Compound	Case	Functional	Shortest bond from adsorbate N to surface Ti [Å]	Largest change in C-N bond length on adsorption [Å]
tBuNH2 adsorbed on bare TiN(100)	0.86 intact molecules per nm²	r²SCAN+rVV10	2.32	0.016